Simulation summary

At the PET-OMat-S (machine-learned potential) level, Mn<sub>4</sub>Rh<sub>4</sub>Co<sub>3</sub>IrSi<sub>4</sub> (#215) shows a formation enthalpy of -0.5 eV/atom.
At the HISS level, a 2D slab of Hf<sub>2</sub>Zr<sub>2</sub>SnS<sub>10</sub> (#12) (number of layers: 2) shows a calculated E<sub>g</sub> of 2.1 eV.
At the r2SCAN+SOC level, an Ir<sub>Pd</sub> center in Pd<sub>2</sub>In<sub>3</sub> (#164) (substituted fraction x = 1/12) (remark: doubtful: it includes the strain energy of another functional's geometry) shows an energy of substitution of 0.6 eV.
At the revTPSS level, Ba<sub>3</sub>AsPO<sub>2</sub>Se<sub>6</sub> (#156) (remark: doubtful: it includes the strain energy of another functional's geometry) shows a formation enthalpy of -1.5 eV/atom.
According to SG4, the KBiSTe(11-20) surface (#160) (film thickness 6.4 Å) has an IP of 4.2 eV.
According to r2SCAN+SOC, Tl<sub>2</sub>ZnSnSe<sub>4</sub> (#121) has an electron effective mass of 0.41 m_0.
At the DFT-HSE06 level, the AuGaS<sub>2</sub>(010) surface (#9) (film thickness 4.2 Å) shows an E<sub>vac</sub> − E<sub>CBM</sub> of 3.5 eV.
At the r2SCAN+rVV10 level, a Zn<sub>In</sub> center in ordered In<sub>0.25</sub>Ga<sub>0.75</sub>P (#38) (substituted fraction x = 1/4) shows a calculated largest E<sub>g</sub> near the Fermi energy of 1.433 eV and a calculated E<sub>LUMO</sub> − E<sub>HOMO</sub> of 0.000 eV.